DFT results

According to HSE06, rhombohedral Hg3Zn2STe4 in No. 160 has a cell volume per atom of 30.9 Å3/atom.
According to PBEsol, Nd2FeCoO6 in P4/mmm (at 15 GPa) has a cell volume per atom of 9.9 Å3/atom.